Calculated properties

A two-dimensional (2D) nanosheet of Ni2PClBr2 (+3% uniaxial strain in its plane, at right angles to a shortest lattice vector, other dimensions held) was studied in GGA-PBEsol, where its net moment equals 0.18 μB/atom. Within GGA-PBE, Mg2FeH6 (dimagnesium iron hexahydride) (No. 225) is found to have a theoretical smallest direct gap of 1.869 eV. Within PBEsol+D3, AlCl3 (aluminium trichloride) (No. 12) (+2% biaxial strain in the (001) plane, other dimensions held) is found to have an energy relative to the unstrained cell of 3.775 meV/atom and a mean in-plane stress, positive in tension of 1.887 GPa. Within PET-MAD-S 1.6 (machine-learned potential), ReMoO6 (No. 65) is found to have a volume of 14.6 Å³/atom. Within SevenNet-l3i5 (machine-learned potential), AgAu2 (No. 65) is found to have a volume of 18.5 Å³/atom. AlWN2 (No. 164) was studied in GGA-PBEsol, where its energy of formation equals -0.75 eV/atom. Within PET-OMat-S (machine-learned potential), RuNiCu3 (No. 107) (-2.4% biaxial strain in the (110) plane, other dimensions held) is found to have an energy relative to the unstrained cell of 17.84 meV/atom and a mean in-plane stress, positive in tension of -10.51 GPa. Within GGA-PBEsol, ordered Sn0.5Si0.5O2 (No. 65) (+0.8% uniaxial strain along [100]) is found to have a lattice constant a of 6.326 Å, a lattice constant b of 6.440 Å, a lattice constant c of 2.945 Å, a density of 5.835 g/cm³, a mean distance to the nearest neighbour of 1.845 Å and a shortest distance from Si to its first shell of neighbours of 1.774 Å.